Within DFT-HSE06, AlInNa2S3Se [P1] (remark: doubtful: it includes the strain energy of another functional's geometry) is found to have an energy of mixing from Na2InAlSe4 and Na2InAlS4 in the I-4 structure of 1.496 meV/atom.